DFT-r2SCAN predicts that sodium thallium bromide (Na3Tl2Br5) (C2/m) has an enthalpy of formation of -1.5 eV atom⁻¹.

optB88-vdW gives aluminum lead phosphide (AlPbP) (R3m) (remark: doubtful: it includes the strain energy of another functional's geometry) an enthalpy of formation of -0.3 eV atom⁻¹.

DFT-r2SCAN gives BiGaSO6 (P312) an enthalpy of formation of -1.3 eV atom⁻¹.

DFT-PBEsol gives Ca3Au2 (P-3m1) an enthalpy of formation of -0.6 eV atom⁻¹.

PET-OMAD-S (machine-learned potential) gives Ti3VC2Sb2 (P3m1) an enthalpy of formation of -0.7 eV atom⁻¹.

r2SCAN+rVV10 predicts that intermetallic La2NiCu (Amm2) has an enthalpy of formation of -0.2 eV atom⁻¹.

BEEF-vdW predicts that molybdenum iridium germanide (MoIrGe) (Imma) has an enthalpy of formation of -0.1 eV atom⁻¹.

DFT-r2SCAN predicts that tin silicide (Sn2Si3) (R3m) has an enthalpy of formation of 0.1 eV atom⁻¹.

DFT-r2SCAN predicts that LaAsTe (P4/nmm) has an enthalpy of formation of -1.4 eV atom⁻¹.

DFT-r2SCAN predicts that intermetallic ScPt2Al (P63/mmc) has an enthalpy of formation of -1.3 eV atom⁻¹.

DFT-PBEsol gives Ta3W6NbCo2 (Immm) an enthalpy of formation of 0.1 eV atom⁻¹.

r2SCAN+D3(BJ) predicts that Y2N (R-3m) has an enthalpy of formation of -1.3 eV atom⁻¹.

vdW-DF-cx gives intermetallic MgAgZn2 (P4/mmm) an enthalpy of formation of -0.1 eV atom⁻¹.

DFT (LDA) predicts that Ti4Si2CN (P-3m1) (remark: doubtful: it includes the strain energy of another functional's geometry) has an enthalpy of formation of -1.3 eV atom⁻¹.

PET-MAD-S 1.6 (machine-learned potential) predicts that intermetallic TiMo3 (Immm) has an enthalpy of formation of -0.2 eV atom⁻¹.

PET-OMat-S (machine-learned potential) gives Li9NSe3 (Pm-3m) an enthalpy of formation of -1.0 eV atom⁻¹.